DFT results

Formula, Symmetry, System, Theory, Remark, Magnetic moment [μB/atom]
Co5Pd2 intermetallic, "C2/m, no. 12", constrained to the Co5Ni2 lattice, DFT-PBEsol, -, 1.25
YVNi4, F-43m, -, DFT-PBEsol, not the ground state, 0.39
iron aluminum silicide (Fe14AlSi), "Cmmm, no. 65", -, WC, -, 1.59
Ni5Co2Sn intermetallic, "I4/mmm, no. 139", -, DFT-PBEsol, -, 0.63